Formula  Symmetry  Case  Method  Result
Sn₃S₂Se₄  R3  ultrathin sheet, 1L  DFT-r2SCAN  conduction-band effective mass 0.34 m_0
CaZn3Se4  Amm2  -  PET-OMAD-S (machine-learned potential)  mean atomic volume 26.3 A^3/atom